Calculated properties

compound & space group & case & method & remark & result & observed \\
\hline
AgZn$_2$GaS$_4$ & I-42m & (100) surface plane, 8.2-Å-thick slab & HSE06 hybrid DFT & - & calculated E$_g$^dir 2.605 eV & - \\
chalcopyrite CuBSe$_2$ & I-42d & Ta$_\text{Cu}$ defect, 1/8 substitution & GGA-PBEsol & - & calculated widest gap in the density of states around E$_F$ 0.732 eV; calculated gap between the highest occupied and lowest unoccupied levels 0.033 eV & - \\
WMoSe$_2$Te$_2$ & - & V$_\text{Te}$ (q = 0) defect in a sheet, 36 atoms per supercell & HISS & - & calculated widest gap in the density of states around E$_F$ 1.574 eV; calculated gap between the highest occupied and lowest unoccupied levels 1.574 eV & - \\
Y3PdIn2Al3 & P-62m & (10-10) surface, 6.2 Å film & vdW-DF3-opt2 & - & electronic DOS in a window of about ±0.2 eV centered on the Fermi energy 0.994 states/eV per atom & - \\
Hf$_3$Se$_2$ & I4/mmm & atomically thin sheet, 3-layer slab & r2SCAN+D3(BJ) & doubtful & E$_{vac}$ − E$_F$ 3.9 eV & - \\
Nb$_3$Ru & Immm & (010) surface plane, 9.0-Å-thick slab & PET-OMat-S (machine-learned potential) & - & surface energy σ 2.2 J/m2 & - \\
Hf$_2$VSnS$_8$ & P2/m & - & r2SCAN+D3(BJ) & - & unit-cell parameter a 8.434 Å; lattice constant b 3.593 Å; cell parameter along the c axis 8.577 Å & - \\
In$_2$MnTi$_2$S$_6$ & C2/m & - & r2SCAN meta-GGA & - & magnetization M 0.5 μ_B/atom & - \\
L12 NbRu$_3$ & - & Au$_\text{Ru}$ defect, 1/24 substitution & r2SCAN meta-GGA & - & unit-cell parameter a 3.879 Å; mean dopant–neighbour distance over the 12 closest atoms 2.786 Å; change in average atomic volume 0.584 % & - \\
Au$_4$In$_5$Sn$_3$ & Cm & Al$_\text{In}$ defect (site 3 of 5), 1/15 substitution & r2SCAN meta-GGA & - & unit-cell parameter a 8.066 Å; lattice constant b 4.669 Å; cell parameter along the c axis 15.52 Å; mean dopant–neighbour distance over the 4 closest atoms 2.686 Å; change in average atomic volume -1.051 % & - \\
VPt3 & Pm-3m & Zn substituting for Pt, 1 in 24 & PBEsol+DMFT & - & long-time d-shell moment in the paramagnet (maximum over sites) 1.504 μB; maximum equal-time d-shell moment 2.285 μB & - \\
Ge3Se2O4 & P1 & - & mBJ & - & calculated band-gap energy 2.8 eV & - \\
barium oxide & F-43m & - & r2SCAN meta-GGA & - & polycrystalline P-wave velocity 3.630 km s⁻¹; polycrystalline transverse sound velocity 1.335 km s⁻¹; elastic-constant Debye temperature T$_D$ 152.4 K & BaO (rock salt, Fm-3m): longitudinal speed of sound = 4.528 km/s (296 K, adiabatic, Hill average of single-crystal constants, ultrasonic pulse), transverse speed of sound = 2.436 km/s (single crystal, 298 K, Hill average from single-crystal constants, ultrasonic pulse), Debye temperature = 290.9 K (298 K, from elastic constants, Hill average of single-crystal elastic constants, ultrasonic pulse) \\
TiNi$_4$Cu$_3$ & Fmmm & Ta$_\text{Ti}$ defect, 1/4 substitution & BEEF-vdW & - & electronic DOS in a window of about ±0.4 eV centered on the Fermi energy 0.608 states/eV per atom & - \\
ScAgSe$_2$ & P2$_1$2$_1$2$_1$ & - & HISS+SOC & - & calculated E$_g$^dir 2.100 eV & - \\
silver selenide & Pnma & (100) surface plane, 10.5-Å-thick slab & HSE06 hybrid DFT & doubtful: the cells may differ in a second way, such as a distortion that only some of them made, so their differences needn't come from the stated change & calculated band-gap energy 1.2 eV & bulk Ag2Se (β, orthorhombic, P212121): band gap = 0.15 eV (bulk) \\